{"formula": "bulk GaSb (F-43m) in which S substitutes for 6.25% of the Sb (N_S = 1.1×10²¹ cm⁻³)", "case": "periodic array of neutral dopants, at the undoped r2SCAN+rVV10 lattice, no spin-orbit coupling", "xc": "TASK on r2SCAN geometries", "remark": "not checked against measurements; the band is ill-defined at some k-points", "Bloch character of the unfolded band at the Fermi energy [%]": 52, "contribution of sulfur orbitals to the band on the Fermi surface (FS) [%]": 7.1, "percentage contribution of the replaced atom to the undoped band at the Fermi level [%]": 3.2}